Computed values

With DFT (LDA), we obtain for BrCl3Cs2I2Sn (Cm) (remark: doubtful: it includes the strain energy of another functional's geometry) a formation energy of -1.6 eV/atom.